Simulation summary

At the GGA-PBEsol level, ThCu4Al8 in I4/mmm shows a bulk elastic modulus of 112 GPa.

According to PET-MAD-S 1.6 (machine-learned potential), AgCu₂Al in F4̄3m has a bulk elastic modulus of 125 GPa.

According to ADP (force field), Ni in Fm-3m has a bulk elastic modulus of 181 GPa. Experiment gives it a bulk modulus of 186 GPa (fcc).

According to DFT-LDA, Li₃Ag in Fm3̄m has a bulk elastic modulus of 33 GPa.

At the r2SCAN meta-GGA level, zinc-blende GaAs in F-43m shows a bulk elastic modulus of 74 GPa. As measured, GaAs (F-43m) has a bulk modulus of 75.3 GPa (298 K, adiabatic).

According to PET-OMAD-S (machine-learned potential), YAlN2 in P4/mmm (at 3 GPa) has a bulk elastic modulus of 192 GPa.

At the GGA-PBE level, Zr2TiNiSi4 in Pm shows a bulk elastic modulus of 141 GPa.

According to rigid-ion Morse (force field), Mg₄GeSiO₈ in P3m1 has a bulk elastic modulus of 110 GPa.

At the SevenNet-l3i5 (machine-learned potential) level, Sc₅Al₂Sb₇ in C2/m shows a bulk elastic modulus of 54 GPa.

According to PET-OMat-S (machine-learned potential), Hf₃WO₈ in Amm2 has a bulk elastic modulus of 179 GPa.

According to PET-MAD-S 1.6 (machine-learned potential), In₂Al₂PBi₃ in Pmm2 has a bulk elastic modulus of 45 GPa.

At the MEAM (force field) level, MnFeNi₂ in P4/mmm shows a bulk elastic modulus of 169 GPa.

According to GGA-PBE, CuAu-ordered InGaSb₂ has a bulk elastic modulus of 40 GPa.

According to GGA-PBE, Sc in Fm-3m has a bulk elastic modulus of 52 GPa. Measurements on Sc (P63/mmc) find a bulk modulus of 56 GPa (polycrystal, 298 K).

At the GGA-PBE level, CsCl-type LuAg shows a bulk elastic modulus of 74 GPa.

At the PET-OMat-S (machine-learned potential) level, Hf₃Co₄Ni₂Si₆ in Fmmm shows a bulk elastic modulus of 181 GPa.